First-principles data

Calculations on the (100) La₂Cu₂O₅ surface (Pbam) (10.8 Å film) with HSE03 yield a calculated band gap of 0.00 eV.